First-principles data

F5Mn2 (#15) / PBE+U / average volume per atom 18 Å³ per atom
AsNaSr (#216) / r²SCAN+rVV10 / calculated Eg^dir 1.95 eV